DFT results

## ordered Cd0.2Zn0.8Se0.4Te0.6 (R3m, rhombohedral), +2% strain along [1-100], no Poisson relaxation
DFT-HSE06 results
lowest optical phonon at the zone centre (negative if imaginary): 27.91 cm⁻¹

## ordered Sn0.25Ge0.75 (Cm, monoclinic)
DFT (LDA) results
volume: 25 Å³ per atom

## Ag3K2RbSb2 (R-3m, rhombohedral)
HLE16 results
hole mass (harmonic mean over directions): 0.905 m_e

## ordered LaTlS0.5Se1.5 (P3m1, trigonal)
rMGGAC results
mean electron effective mass: 0.88 electron masses

## AgCuHgSiS4 (I-4)
DFT-HSE06 results
computed smallest direct gap: 1.558 eV

## AlCuS2 (C2, monoclinic)
DFT (LDA) results
computed band gap: 1.9 eV
experiment: AlCuS2 (chalcopyrite, I-42d): band gap = 3.5 eV

## CaO5Sn2 (C2/c, monoclinic)
DFT-PBEsol results
mean electron effective mass: 0.29 electron masses

## WV2C2Si (P63/mmc)
WC results
formation energy: -0.3 eV per atom

## AgCu7 (P4/mmm)
DFT-HSE06 results
computed band gap: 0.0 eV

## Ag2BaP2 (I4/mmm, tetragonal)
DFT-PBEsol results
volume: 20 Å³ per atom

## CaClI (C2/m, monoclinic), ε_[001] = -3%, uniaxial
HSE06+D3 results
remark: without LO-TO splitting
highest zone-center phonon frequency: 245 cm⁻¹

## LaSn2Sb (P4/mmm)
TM results
density of states within about 0.4 eV of the Fermi level: 0.617 states/eV per atom

## ordered ZrAl0.5In0.5 (I4/mmm, tetragonal)
DFT-PBEsol results
elastic Debye temperature: 341.8 K

## BaInRh2 (R-3m, rhombohedral)
PET-OMAD-S (machine-learned potential) results
formation energy: -0.3 eV per atom

## CoPt8 (I4/mmm, tetragonal), +1.5% biaxial strain parallel to (001)
TM results
density of states within about 0.2 eV of the Fermi level: 1.146 states/eV per atom
spin polarisation near the Fermi level: -15.90 %
largest spin moment on one atom: 2.184 μB

## VPt (P4/mmm), +4.5% biaxial strain in the (100) plane, other dimensions held
DFT (LDA) results
lowest optical phonon at the zone centre (negative if imaginary): 127.8 cm⁻¹

## AgAuMg2 (P4/mmm, tetragonal)
DFT-PBEsol results
formation energy: -0.4 eV per atom

## Ga2N4SnZn (I-42m, tetragonal)
SCAN+rVV10 results
volume: 12 Å³ per atom

## AgS2Y (Pmm2, orthorhombic)
DFT-PBEsol results
bulk modulus: 68 GPa

## SrAu2Si2 (I4/mmm), on the lattice of SrCu2Si2
DFT-HSE06 results
density of states within about 0.2 eV of the Fermi level: 0.216 states/eV per atom

## GeRuZr2 (P2_1/m, monoclinic), in the unit cell of Zr2CoGe
SevenNet-0 (machine-learned potential) results
lowest optical phonon at the zone centre (negative if imaginary): 65.47 cm⁻¹

## BaCu2NSi2 (Fmmm, orthorhombic)
DFT-r2SCAN results
lattice constant a: 5.797 Å
lattice constant b: 5.793 Å
lattice constant c: 11.83 Å
density: 5.593 g/cm³
mean distance to the nearest neighbour: 2.142 Å
mean distance from Ba to its 4 nearest neighbours: 2.897 Å

## Mo2Si (P4/nmm, tetragonal)
DFT-HSE06 results
computed band gap: 0.0 eV

## ordered Zr2PSe0.5S1.5 (Pm, monoclinic)
r2SCAN+D3(BJ) results
formation energy: -1.7 eV per atom